* orthorhombic AgCrVO5 (space group No. 31): PBE+U volume 13.5 Å³/atom
* TaMoPt2Se8 (space group P-6m2), -1.6% uniaxial strain along [1-100]: rev-vdW-DF2 volume 21.1 Å³/atom
* zinc-blende AlP (space group F-43m): GFN1-xTB (tight binding) volume 21.5 Å³/atom
* TaW (space group Cmme): r2SCAN volume 16.9 Å³/atom